Computed values

At the the study of adsorption in HSE06 (starting from r²SCAN+rVV10's structures) level, the (0 1 0) face of copper zinc indium sulfide (Cu2ZnIn2S5) [#8] shows an E_ads of CO (HSE06) of -0.48 eV.
According to the study of adsorption in HSE06 (starting from r²SCAN+rVV10's structures), the (1 0 0) face of AgH7C5O2 [#14] has an E_ads of CO (HSE06) of 0.00 eV.
At the the study of adsorption in HSE06 (starting from r²SCAN's structures) level, the (1 0 0) face of Zn5Te4S [#44] shows an E_ads of CO (HSE06) of -0.22 eV.
According to the study of adsorption in HSE06 (starting from r²SCAN's structures), the (0 0 1) face of intermetallic HfPt2Cu [#59] has an E_ads of CO (HSE06) of -0.861 eV.
According to the study of adsorption in HSE06 (starting from r²SCAN+rVV10's structures), the (11-20) surface of MgHgTe2 [R3m] has an E_ads of CO (HSE06) of -0.36 eV.
According to the study of adsorption in HSE06 (starting from r²SCAN+rVV10's structures), the (110) surface of AgCd2GaS4 [Pmn21] has an E_ads of CO (HSE06) of -0.24 eV.
According to the study of adsorption in HSE06 (starting from r²SCAN+rVV10's structures), the (0 0 1) face of cesium iodide (CsI2) [#139] has an E_ads of CO (HSE06) of -0.09 eV.
According to the study of adsorption in HSE06 (starting from r²SCAN's structures), the (101) surface of BaLaCuS3 [Pnma] has an E_ads of CO (HSE06) of -0.55 eV.
According to the study of adsorption in HSE06 (starting from r²SCAN's structures), the (011) surface of Sr2SnSe3F2 [Pnma] has an E_ads of CO (HSE06) of -0.23 eV.
According to the study of adsorption in HSE06 (starting from r²SCAN+rVV10's structures), the (001) surface of AgZn2InTe4 [I-42m] has an E_ads of CO (HSE06) of -0.02 eV.
According to the study of adsorption in HSE06 (starting from r²SCAN+rVV10's structures), the (1 0 -1) face of silver tantalum telluride (AgTa2Te4) [#6] (remark: on one of two sides that nearly tie) has an E_ads of CO (HSE06) of -1.17 eV.
According to the study of adsorption in HSE06 (starting from r²SCAN+rVV10's structures), the (0001) face of GeSb2Se4 [#166] (slab: large) has an E_ads of CO (HSE06) of 0.01 eV.
At the the study of adsorption in HSE06 (starting from r²SCAN+rVV10's structures) level, the (0 0 1) face of InAsTe3 [#11] shows an E_ads of CO (HSE06) of 0.00 eV.
At the the study of adsorption in HSE06 (starting from r²SCAN+D4's structures) level, the (10-13) face of GeSb4S7 [#164] shows an E_ads of CO (HSE06) of -0.02 eV.
At the the study of adsorption in HSE06 (starting from r²SCAN's structures) level, the (0001) face of scandium indium nitride (Sc4InN3) [#194] shows an E_ads of CO (HSE06) of -2.82 eV.
At the the study of adsorption in HSE06 (starting from r²SCAN's structures) level, the (1 0 1) face of melilite-type Ba2MnGe2O7 shows an E_ads of CO (HSE06) of -0.33 eV, an E_ads of H2O (HSE06) of -0.98 eV and an E_ads(CO) − E_ads(H2O) (HSE06) of 0.64 eV.